SevenNet-0 (machine-learned potential) run on Fe5GaZn2 (space group P4/mmm) finished: energy of formation = -0.09 eV/atom
r2SCAN meta-GGA run on Al2MoRh3 (space group P4/mmm), [001] axis strained uniaxially by +0.75% finished: mean transverse strain = -0.232 %
GGA-PBEsol run on Pd5TeV (space group P4/mmm), [001] axis strained uniaxially by +0.75% finished: density of states within about 0.4 eV of the Fermi level = 0.889 states/eV per atom, largest spin moment on one atom = 1.543 μB, energy relative to the unstrained cell = 0.211 meV/atom, uniaxial stress, positive in tension = 0.760 GPa
GGA-PBEsol run on LaMg2Y (space group Fm-3m) finished: volume = 28.2 Å³/atom
r2SCAN+rVV10 run on Fe2O12Te3 (space group P2_1/c) (remark: not the ground state) finished: volume = 14.6 Å³/atom
r2SCAN+rVV10+SOC run on C10H6Te2 (space group P-1) finished: mean electron mass = 1.88 m_e
r2SCANh run on kesterite-type Cu2S4SnZn finished: calculated smallest direct gap = 1.253 eV
MACE-MPA-0 (machine-learned potential) run on CdSnTe2 (space group P-4m2) finished: volume = 42.0 Å³/atom